* Cu16Se3S5 (P2), element: Cu, temperature: 600, vacancies: 0: PET-MAD corrected by r²SCAN, by classical dynamics log D_tr (or upper bound) for Cu in the ideal lattice at T = 600 K -4.89 log₁₀ of cm²/s, log σ_ion (or upper bound) for Cu in the ideal lattice from DFT-corrected MLIP MD at T = 600 K 0.60 S/cm, Cu diffusion activation energy E_a (pristine crystal, MD with a DFT-corrected MLIP) 0.17 eV
* Cu₇N₁₆Se₁₂Zr₁₆ (No. 160), element: Cu, temperature: 600, vacancies: 0: PET-MAD corrected by r²SCAN, by classical dynamics log D_tr (or upper bound) for Cu in the ideal lattice at T = 600 K -5.46 log₁₀ of cm²/s, Cu diffusion activation energy E_a (pristine crystal, MD with a DFT-corrected MLIP) 0.19 eV
* Cu2S (Cmcm), element: Cu, temperature: 600, vacancies: 0: PET-MAD corrected by r²SCAN, by classical dynamics log D_tr (or upper bound) for Cu in the ideal lattice at T = 600 K -5.00 log₁₀ of cm²/s, Cu diffusion activation energy E_a (pristine crystal, MD with a DFT-corrected MLIP) 0.19 eV
* Cu₈P₂S₅ (No. 31), element: Cu, temperature: 600, vacancies: 0: PET-MAD corrected by r²SCAN, by classical dynamics log D_tr (or upper bound) for Cu in the ideal lattice at T = 600 K -6.15 log₁₀ of cm²/s, log σ_ion (or upper bound) for Cu in the ideal lattice from DFT-corrected MLIP MD at T = 600 K -1.07 S/cm, Cu diffusion activation energy E_a (pristine crystal, MD with a DFT-corrected MLIP) 0.46 eV
* CuS₆ScTi₂ (No. 8), element: Cu, temperature: 600, vacancies: 0: PET-MAD corrected by r²SCAN, by classical dynamics log D_tr (or upper bound) for Cu in the ideal lattice at T = 600 K -5.01 log₁₀ of cm²/s, log σ_ion (or upper bound) for Cu in the ideal lattice from DFT-corrected MLIP MD at T = 600 K -0.65 S/cm, Cu diffusion activation energy E_a (pristine crystal, MD with a DFT-corrected MLIP) 0.18 eV
* CuNSZr (No. 166), element: Cu, temperature: 600, vacancies: 0: PET-MAD corrected by r²SCAN, by classical dynamics log D_tr (or upper bound) for Cu in the ideal lattice at T = 600 K -7.00 log₁₀ of cm²/s, log σ_ion (or upper bound) for Cu in the ideal lattice from DFT-corrected MLIP MD at T = 600 K -1.94 S/cm, Cu diffusion activation energy E_a (pristine crystal, MD with a DFT-corrected MLIP) 0.58 eV
* Cu₁₅Se₈ (No. 31), element: Cu, temperature: 600, vacancies: 0: PET-MAD corrected by r²SCAN, by classical dynamics log D_tr (or upper bound) for Cu in the ideal lattice at T = 600 K -5.12 log₁₀ of cm²/s
* cubic copper(I) selenide, element: Cu, temperature: 600, vacancies: 0: PET-MAD corrected by r²SCAN, by classical dynamics log D_tr (or upper bound) for Cu in the ideal lattice at T = 600 K -4.83 log₁₀ of cm²/s, Cu diffusion activation energy E_a (pristine crystal, MD with a DFT-corrected MLIP) 0.16 eV
* Cu₇Se₄ (No. 164): PET-MAD corrected by r²SCAN, by classical dynamics log D_tr (or upper bound) for Cu in the ideal lattice at T = 600 K -5.44 log₁₀ of cm²/s
* Cu₃Se₂ (No. 74), element: Cu, temperature: 600, vacancies: 0: PET-OMat corrected by r²SCAN, by classical dynamics (remark: from simulated cells that differ widely) log D_tr (or upper bound) for Cu in the ideal lattice at T = 600 K -6.85 log₁₀ of cm²/s
* CuS₂Ti (No. 160), element: Cu, temperature: 600, vacancies: 0: PET-OMat corrected by r²SCAN, by classical dynamics log D_tr (or upper bound) for Cu in the ideal lattice at T = 600 K -6.28 log₁₀ of cm²/s, Cu diffusion activation energy E_a (pristine crystal, MD with a DFT-corrected MLIP) 0.37 eV
* CuNiAsO4 (P-1), element: Cu, temperature: 600, vacancies: 0: PET-OMat corrected by r²SCAN+U, by classical dynamics (remark: an upper limit) log D_tr (or upper bound) for Cu in the ideal lattice at T = 600 K -7.35 log₁₀ of cm²/s, log σ_ion (or upper bound) for Cu in the ideal lattice from DFT-corrected MLIP MD at T = 600 K -2.72 S/cm